{"compound": "GaTaO3", "space_group": "R3m", "method": "DFT (r2SCAN)", "formation energy [eV/atom]": -2.29}
{"compound": "U3Ir4Ge4", "space_group": "Cm", "method": "DFT (r2SCAN)", "volume [Å³/atom]": 18.8}